Task: estimate the PET-OMAD-S (machine-learned potential) result for In5CP4 (space group I4/m, tetragonal).
Answer: E_form 0.32 eV atom⁻¹

Q: What does GGA-PBEsol give for CoCu (space group R-3m, rhombohedral)?
A: The E_form is 0.06 eV atom⁻¹.

Task: estimate the PET-OMAD-S (machine-learned potential) result for Ag5In2Sn (space group Pmmm, orthorhombic).
Answer: E_form -0.02 eV atom⁻¹

Q: What does SevenNet-0+D3(BJ) (machine-learned potential) give for In4Ga4Se7Te (space group Pm, monoclinic)?
A: The E_form is -0.49 eV atom⁻¹.

Task: estimate the DFT-LDA result for MgZn2CdSSeTe2 (space group P1, triclinic) (remark: doubtful: it includes the strain energy of another functional's geometry).
Answer: E_form -0.64 eV atom⁻¹

Q: What does MACE-MPA-0 (machine-learned potential) give for TaNi (space group P4/nmm, tetragonal)?
A: The E_form is -0.22 eV atom⁻¹.

Task: estimate the TM result for TiVMoCo (space group F-43m, cubic) (remark: doubtful: it includes the strain energy of another functional's geometry).
Answer: E_form -0.19 eV atom⁻¹

Task: estimate the r2SCAN+rVV10 result for YNiIn2 (space group Cmcm, orthorhombic).
Answer: E_form -0.56 eV atom⁻¹

Task: estimate the SCAN result for NaLiMnBr2Cl2 (space group Pm, monoclinic) (remark: doubtful: it includes the strain energy of another functional's geometry).
Answer: E_form -1.75 eV atom⁻¹

Q: What does DFT-LDA give for LuWN3 (space group R3c, rhombohedral) (remark: doubtful: it includes the strain energy of another functional's geometry)?
A: The E_form is -1.28 eV atom⁻¹.

Q: What does GGA-PBEsol give for Ir2CuAl4 (space group R-3m, rhombohedral)?
A: The E_form is -0.68 eV atom⁻¹.

Task: estimate the optB88-vdW result for Nb6Mo5Al (space group Immm) (remark: doubtful: it includes the strain energy of another functional's geometry).
Answer: E_form -0.15 eV atom⁻¹

Task: estimate the GGA-PBEsol result for PtSn2 (space group P21/c, monoclinic).
Answer: E_form -0.46 eV atom⁻¹

Task: estimate the r2SCAN+rVV10 result for IrPtSn4 (space group P4/mmm, tetragonal).
Answer: E_form -0.41 eV atom⁻¹

Task: estimate the GGA-PBEsol result for Au2In (space group Cmc21, orthorhombic).
Answer: E_form -0.16 eV atom⁻¹

Q: What does r2SCAN+rVV10 give for RuNiGaAl (space group Pmmm)?
A: The E_form is -0.60 eV atom⁻¹.